Calculated properties

| Crystal | Space group | System | Theory | Remark | Result |
|---|---|---|---|---|---|
| tetragonal (P42/nmc) Hf<sub>0.5</sub>Zr<sub>0.5</sub>O<sub>2</sub> co-doped with Ga on 3.12% and Sc on 3.12% of the cation sites, with compensating vacancies on 1.56% of the O sites | - | stress-free, one quasi-random Hf15Zr15GaScO63 cell | r²SCAN+rVV10 | - | mean Bader net atomic charge on gallium 2.00 e; mean Bader net atomic charge on hafnium 2.73 e; mean Bader net atomic charge on zirconium 2.69 e; mean Bader net atomic charge on scandium 2.13 e; mean Bader net atomic charge on oxygen -1.36 e |
| CO<sub>2</sub>/Rh(211) | - | - | r²SCAN+rVV10//rev-vdW-DF2 | the same calculation in rev-vdW-DF2 missed its lab check on binding energies; the slab's lower magnetic state isn't used | G<sub>ads</sub> (harmonic), 10 Pa, 200 °C 0.13 eV; G<sub>ads</sub> (harmonic), 10 Pa, 300 °C 0.38 eV; G<sub>ads</sub> (harmonic), 10 Pa, 400 °C 0.63 eV |
| amorphous InGaZnO_x (In/Ga/Zn molar ratio 5/1/3) | - | O atom (neighbours Ga at 1.90 Å (which has 5 O), Zn at 2.16 Å (4 O), In at 2.16 Å (5 O), Zn at 2.17 Å (5 O); 2.49 Å from the defect) at an O vacancy (charge +2; the missing O was bonded to 3 In and 1 Ga; nearest metals In at 2.3 Å, In at 2.3 Å, Ga at 2.5 Å, In at 2.6 Å and In at 3.4 Å) | r²SCAN ΔSCF | not checked against measurements; a learned potential made the glass; without the cell's charged background, about 0.2 eV higher per unit of positive charge | O 1s chemical shift in binding energy, referenced to the average of all O sites in the defect-free film 0.23 eV |
| electron-impact ion-pair formation from gas-phase HfCl<sub>3</sub> giving HfCl<sub>2</sub>⁺ and Cl⁻ | - | - | ωB97M-V//ωB97X-D3(BJ) | not checked against measurements | 0 K thermochemical limit for the reaction 9.12 eV |
| CH<sub>2</sub>C(C)C(C)CH<sub>2</sub> adsorbed on Ru(0001) already carrying 3.9 O adatoms per square nanometre | - | 1.02 nm² cell | rev-vdW-DF2 | the layer rearranges into a higher form than its reference, and a lower one may exist | smallest bond length between C of the adsorbate and Ru of the surface 1.96 Å; maximum C-C bond length within the adsorbate 1.49 Å |
| β-Si<sub>3</sub>N<sub>4</sub>(0001) surface with 6.0 NH<sub>2</sub> and 6.0 NH groups per nm² | - | Cl atom (in Cl2HSi; bonded to Si; one of 2 alike) of the adsorbed product of the step N-H* + SiHCl3 → N-SiHCl2* + HCl, coverage 0.67 per nm² | PBEsol ΔSCF on r²SCAN+rVV10 geometries | not checked against measurements; the product may have lower forms | E<sub>B</sub>(Cl 2p3/2) − E<sub>B</sub>(Cl 2p3/2, Cl bonded to Si in SiHCl<sub>3</sub> gas) -2.40 eV |
| bare monoclinic WO3(001) | - | ordered monolayer of the phosphonic acid C11H25O3P (R-PO(OH)2 → RPO3H* + H*, R = undecyl, H* on a surface anion) | r²SCAN+rVV10 on rev-vdW-DF2 geometries | this kind of calculation missed its lab check; at one density or more, protons moved, so the layer isn't quite the equation's product | grafting density that minimizes the energy per molecule (candidates 1.84 and 3.69) 3.69 molecules/nm² |
| B + Zr system (two neutral atoms in free space) | - | lowest electronic state found, spin-unrestricted | scalar-relativistic Hartree-Fock | unlike r2SCAN's | 2M_S at R = 1.8 Å 5 |
| C | Fd-3m | Mn migration by the interstitial mechanism, path: the lowest for long-range travel, charge +1 | DFT-PBEsol | - | migration energy 2.41 eV |
| OH-terminated amorphous HfO<sub>2</sub> (6.7 OH nm⁻²) | - | surface O atom (bonded to Hf, and to Si of the adsorbate; accepting an H bond from O; 1.1 Å below the adsorbate-free surface's top heavy atom) beside reacted Si2Cl6 (split into Cl5Si2 (on O) and Cl (with no bond to the surface)), coverage 0.84 per nm² | PBEsol ΔSCF on r²SCAN+rVV10 geometries | its lab check passed, but had no case like this; one small patch, and a learned potential made the glass; other products may be lower | O 1s XPS binding energy referred to the vacuum level of the surface before adsorption and calibrated to a single measured peak 535.71 eV; O 1s chemical shift referenced to the substrate's own O 1s line 1.20 eV |
| gaseous SiHEt3 | - | name: triethylsilane | PBE0-D3(BJ)//ωB97X-D3(BJ) | not checked against measurements | vertical ionization energy 9.56 eV; adiabatic IP 8.74 eV |
| amorphous InGaZnO_x (In/Ga/Zn molar ratio 1/1/2) | - | Ga atom (bonded to 4 O at 1.81 to 1.90 Å), defect-free, quenched sample 2 | r²SCAN with semicore states | such values missed their lab check; a learned potential made the glass | NQCC C_Q for Ga-71 -25.4 MHz |
| AlN(10-10) with adsorbed NH<sub>2</sub> (one per top Al) and H (one per top N) | - | reaction N-AlCl2* + N2H4 → N-AlCl(NHNH2)* + HCl (co-reactant's ligand exchange; following N-H* + AlCl3 → N-AlCl2* + HCl; the grafted Al is bonded to one N and two NH2 of the surface), 0.93 nm² cell | transition-state theory on r²SCAN+rVV10 | this method missed its lab check on barriers; a higher saddle may lie on the way; the products lie above the transition state | log10 of the surface reaction rate constant in s⁻¹, starting from the adsorbed state, at 300 °C 3.8; log10 of the surface reaction rate constant in s⁻¹, starting from the adsorbed state, at 400 °C 4.9 |
| a-GaZnO (Ga:Zn = 2:1) | - | Zn atom (bonded to 4 O at 1.90 to 2.07 Å), defect-free, quenched sample 2 | LAK on r²SCAN geometries | such values missed their lab check; a learned potential made the glass | ⁶⁷Zn NQCC (C_Q) -17.5 MHz |
| the gas-phase dissociative electron attachment e⁻ + W(NO) → W⁻ + NO | - | - | CCSD(T)//ωB97X-D3(BJ) | not checked against measurements; some of this molecule's thresholds have a large triples correction; a ground state's spin is unsure | 0 K thermochemical limit for the reaction 1.81 eV |
| reaction Ir(acac)(CO)2* → Ir(CH3C(O)CC(CH3)O)(CO)2* + H* on Ir(111) precovered with 7.4 O per nm² | - | 1.61 nm² cell, acac: acetylacetonate | RPBE//rev-vdW-DF2 | the reactant is unbound in this method, so this means little | barrier height from the adsorbed reactant to the transition state 1.84 eV |
| gas-phase dissociation IrMe2 → IrMe + CH3 | - | - | B2GP-PLYP-D3(BJ)//ωB97X-D3(BJ) | not checked against measurements | dissociation energy at 0 K 2.63 eV |
| gas-phase oxidative addition RhCp(CO) + H2O → RhHCp(OH)(CO) | - | - | PW6B95-D3(BJ)//ωB97X-D3(BJ) | the same calculation in ωB97M-V missed its lab check on activation energies | activation enthalpy at 298 K relative to the separated reactants on the singlet surface 20.8 kJ mol⁻¹ |
| IrAl(110) slab with Al/Ir termination and a CH<sub>3</sub>C adsorbate layer | - | 1.02 nm² cell | rev-vdW-DF2 | at best metastable in rev-vdW-DF2; a forced packing, past saturation | Φ at 11.7 adsorbates per nm² 3.14 eV; average QTAIM (Bader) charge per adsorbate at 11.7 nm⁻² -0.82 e |
| zinc-blende InP | F-43m | Ir on In's site | hybrid DFT (HSE06) | - | PL FWHM (300 K, hole capture, initial charge 0) 0.28 eV |
| gas-phase reaction Mg(NMe2)2 + H2O → Mg(NMe2)(OH) + HNMe2 | - | - | CCSD(T)//PBE0-D3(BJ) | not checked against measurements | reaction enthalpy ΔH<sub>r</sub> at T = 298 K -67.4 kJ mol⁻¹ |
| MoO<sub>2</sub>(CH<sub>3</sub>)I/Mo(110) | - | - | rev-vdW-DF2 | - | maximum C-H bond length within the adsorbate 1.14 Å; intra-adsorbate Mo–H bond length 2.09 Å; intra-adsorbate Mo–I bond length 2.96 Å; maximum Mo-O bond length within the adsorbate 2.15 Å |
| otherwise H-saturated Si(110) | - | reaction Si4H10(g) → Si2H5* + Si2H5* (dissociative adsorption) at two bonded surface atoms (bare Si and bare Si), 1.25 nm² cell | RPBE//r²SCAN+rVV10 | r2SCAN+rVV10 missed its lab check on barriers; a lower path may exist; crowded by its periodic images | activation energy from the adsorbed state 0.56 eV; transition state energy with respect to the isolated reactants 0.94 eV; activation energy for the back reaction 2.14 eV; overall energy barrier (largest rise from any state to a later one) 0.94 eV |
| Mo/Si-terminated A15 Mo3Si(100) roughened by a half-monolayer strip of its own atoms between two straight steps | - | steps about 14.7 Å apart, 143 Å² surface cell | PBEsol + Boltzmann transport | the same calculation in r2SCAN missed its lab check on pure metals | fraction of drift momentum lost in surface scattering, 1 - p (0 if specular) 0.509; resistivity increase due to surface scattering times film thickness, per surface, for thick films, averaged over the direction of current flow 10.10 μΩ cm nm; Δρ·d per surface (thick-film limit, current along [010], parallel to the steps) 4.21 μΩ cm nm; surface-scattering resistivity × thickness per surface of a thick film, for transport across the steps along [001] 15.88 μΩ cm nm |
| OH-terminated amorphous InGaZnO<sub>4</sub> (6.9 OH nm⁻²) | - | surface O atom (bonded to Ga and In, and to Zn of the adsorbate; 2.2 Å below the adsorbate-free surface's top heavy atom) beside intact adsorbed ZnCl2, coverage 0.86 per nm² | PBEsol ΔSCF on r²SCAN+rVV10 geometries | its lab check passed, but had no case like this; one small patch, and a learned potential made the glass; the surface is metastable, as it has a lower form; a bond of the surface opens | O 1s XPS binding energy referred to the vacuum level of the surface before adsorption and calibrated to a single measured peak 535.26 eV; O 1s chemical shift referenced to the substrate's own O 1s line 0.62 eV |
| Al-terminated θ-CuAl<sub>2</sub>(001) with adsorbed cyclo[CCH<sub>2</sub>CHCHCHCHCHCH] | - | - | rev-vdW-DF2 | - | adsorbate net charge from Bader charge analysis -2.62 e; ΔΦ (after minus before adsorption) at one adsorbate per 1.46 nm² -0.01 eV; highest harmonic vibrational frequency of the adsorbate 3027 1/cm |
| amorphous SiO<sub>2</sub> surface with an OH density of 4.1 nm⁻² | - | tricarbonyl(1,3-cyclohexadiene)ruthenium adsorbed on a full inhibitor layer of (dimethylamino)trimethylsilane (bound by SiMe3(NMe2) + H* → SiC3H9* + C2H7N; 2.8 per nm²), less one molecule per cell,, 1.45 nm² cell | r²SCAN+rVV10 | not checked against measurements; one patch of a glass that a learned potential made; the slab has a lower form | non-dissociative adsorption energy (negative if bound) -0.69 eV |
| gaseous SnMe3(NEt2) | - | name: (diethylamido)trimethyltin | ωB97X-D3(BJ) | - | q<sub>Hirshfeld</sub>(Sn) 0.54 e; sum of Hirshfeld atomic charges within each CH3 ligand -0.12 e; net charge on the diethylamido moiety from Hirshfeld population analysis -0.17 e |
| the gas-phase dissociation ZnMe2(NHMe2) → ZnMe2 + HNMe2 | - | - | PBE0-D3(BJ)//ωB97X-D3(BJ) | not checked against measurements | dissociation energy at 0 K 0.38 eV |
| reaction NiCp2* → Ni(Cp)* + (Cp)* on Ni/Si-terminated NiSi(111) | - | - | optB88-vdW//rev-vdW-DF2 | this method puts whole depositions too far uphill | Δ<sub>r</sub>E for separately adsorbed species -2.57 eV |
| amorphous InGaZnO_x (In/Ga/Zn molar ratio 1/2/1) | - | O atom (bonded to 2 In and 1 Ga; 2.92 Å from the defect) at an O vacancy holding one H (charge +1; as H on metal; the missing O was bonded to 1 In, 2 Ga and 1 Zn; nearest metals Ga at 1.8 Å, Ga at 2.1 Å, In at 2.2 Å, Zn at 2.4 Å and Zn at 3.6 Å) | DFT (r2SCAN) | such values missed their lab check; a learned potential made the glass | ¹⁷O QCC (C_Q) 4.22 MHz; η<sub>Q</sub> 0.80 |
| TaNCl<sub>2</sub>* → TaNCl* + Cl* on the N-terminated ε-TaN(10-11) surface | - | - | r²SCAN+rVV10//rev-vdW-DF2 | this method puts whole depositions too far uphill | Δ<sub>r</sub>E for separately adsorbed species -0.09 eV |